Computed values

Crystal & Space group & System & Functional & Remark & Result \\
\hline
K5LiSb2 & R-3m & - & PET-OMAD-S+D3(BJ) (machine-learned potential) & without LO-TO splitting & highest zone-center phonon 506 cm-1 \\
Mg8Pt2Ni & C2/m & (110) surface, 4.3 Å film & SOGGA & doubtful: it includes the strain energy of another functional's geometry & surface energy 1.1 J/m2 \\
Mg$_{2}$SeI$_{2}$ & - & Sb incorporated on the Se sublattice in a sheet, 1 out of 7 & r2SCAN & - & ionization potential 6.0 eV \\
(100) LaPdAgSn$_{2}$ surface & #129 & film 4.6 angstroms in thickness & r2SCAN & - & mean distance to the nearest neighbour 2.808 Å; distance between the film's outermost nuclei 2.874 Å; shortest distance between two atoms 2.687 Å \\
CaMg$_{2}$Cu$_{2}$ & #12 & - & SevenNet-l3i5 (machine-learned potential) & - & lowest optical phonon at the zone centre (negative if imaginary) 99.52 cm⁻¹ \\
RbK2OsO4 & I-4m2 & (100) surface, 9.5 Å film & HSE06 & - & largest spin moment on one atom 0.427 μB \\
Ti$_{2}$CuH$_{2}$ & #139 & - & optB88-vdW & doubtful: it includes the strain energy of another functional's geometry & formation energy -0.3 eV/atom \\
2H β-gallium selenide & - & Ru incorporated on the Ga sublattice, 1 out of 16 & r²SCAN+D3(BJ) & - & calculated gap between filled and empty levels 0.000 eV \\
Hf$_{5}$Si$_{4}$ & #162 & neutral vacant Si site (8-fold site), supercell size: 54 atoms & rMS-RPBEl & - & density of states within about 0.4 eV of the Fermi level 0.459 states/eV per atom \\
(010) In$_{2}$Ga$_{2}$As$_{3}$Sb surface & #8 & film 6.3 angstroms in thickness & r2SCAN & - & ionization potential 5.1 eV \\
SrAu2Ga & P63/mmc & Ag substituting for Au, 1 in 16 & HSE06 & - & density of states within about 0.4 eV of the Fermi level 0.389 states/eV per atom \\
YLu$_{3}$Cu$_{4}$C$_{4}$ & #121 & - & PBEsol & - & formation energy -0.2 eV/atom \\